wolframite-type magnesium tungsten oxide in P2/c, #13
functional: r²SCAN
shear modulus: 67 GPa
Young's modulus: 175 GPa

EuTaN2 in Fd-3m
functional: r²SCAN
shear modulus: 141 GPa
Young's modulus: 348 GPa